First-principles data

formula	case	functional	remark	result
O_i near the SiO2/4H-SiC interface, polar (0001) and (000-1) faces	4.9 Å into 4H-SiC from interface 2, C face (000-1) of 4H-SiC against SiO2, bonded to 1 C + 2 Si at charge +2 and to 3 Si at charge -2	HISS	one site in one model; the same calculation in HSE06 missed its lab check	effective correlation energy U (charge +1) 0.81 eV; effective correlation energy U (charge 0) 3.34 eV; effective correlation energy U (charge -1) -1.44 eV
O vacancy near the SiO2/polar-Al0.25Ga0.75N interfaces	3.6 Å into a-SiO2 from interface 1, where SiO2 meets the metal-polar (0001) face of Al0.25Ga0.75N, site with 2 bonds to Si	r2SCAN	one site in one model; the same calculation in HSE06 missed its lab check	effective correlation energy U (charge +1) 0.57 eV